Cu (Fm-3m), Fe on Cu's site at the 1/2⟨110⟩ 60° dislocation, Burgers vector 1/2⟨110⟩, line along ⟨110⟩, glide plane (111), one defect per 7.6 Å of line by GGA-PBEsol -> shortest bond length of Fe at the dislocation core 2.49 angstrom, net charge of Fe at the dislocation core from Löwdin population analysis 0.15 e, local magnetic moment of Fe at the dislocation core (Hirshfeld partitioning) 2.62 μ_B, distance r from the core center, most stable site 5.2 angstrom, Voronoi excess volume of its most favourable core site before segregation 3.4 %
GaAs (F-43m), Fe on Ga's site at the Ga core of the 30° Shockley partial, Burgers vector 1/6⟨112⟩, line along ⟨110⟩, glide plane (111), core structure: glide set, with its core atoms paired along the line, one defect per 16.0 Å of line by r²SCAN -> shortest interatomic distance to Fe at the core in charge state +1 2.37 angstrom, Löwdin atomic charge of Fe at the dislocation core (defect charge state +1) 0.92 e, Hirshfeld moment on the Fe atom at the dislocation core (q = +1) 3.38 μ_B, lowest-energy site to core center distance (q = +1) 0.7 angstrom, Voronoi excess volume, before segregation, of its most favourable core site at charge +1 -1.0 %